Simulation summary

a free-standing (-111) film of 6 cation layers cut from monoclinic (P21/c) Hf0.5Zr0.5O2 (Hf and Zr in alternate planes, with 2 H2O taken up on each face, doped with 2 Gd for Hf and 1 O vacancy per 44 Å² cell, dopants in the second cation layer at the face with the higher vacuum level before doping) was studied in one-shot HSE06 on r2SCAN+rVV10 orbitals and geometries (remark: not checked against measurements), where its dopant solution energy (bixbyite Gd2O3 consumed, monoclinic HfO2 formed) equals 0.476 eV per Gd. Within r2SCAN on r2SCAN+rVV10 geometries, a free-standing slab model of the anatase (I41/amd) TiO2 (101) surface containing 6 cation layers (2 × 1 lateral supercell, no passivation, Gd_Ti ×2 and V_O ×1 per 39 Å² cell, dopants in the mid-slab layers) (remark: not checked against measurements) is found to have a solution energy (taking up bixbyite Gd2O3 and giving off rutile TiO2) of 0.943 eV per Gd and a magnitude of the dopant-induced change in the vacuum potential step across the slab of 0.26 eV. a slab model of the antipolar orthorhombic Pbca HfO2 (001) surface (free-standing, 6 cation layers) (indexed to lattice parameters 10.0, 5.2 and 5.0 Å, clean slab, each 52 Å² surface cell containing 1 O vacancy and 2 Gd on second-cation-layer Hf sites) was studied in r2SCAN+rVV10 (remark: not checked against measurements; includes a move of the O vacancy to the surface), where its dopant solution energy (bixbyite Gd2O3 consumed, monoclinic HfO2 formed) equals 0.049 eV per Gd and its vacuum-level offset of the doped film minus that of the undoped film (dopant-side face relative to the opposite face) equals 0.02 eV.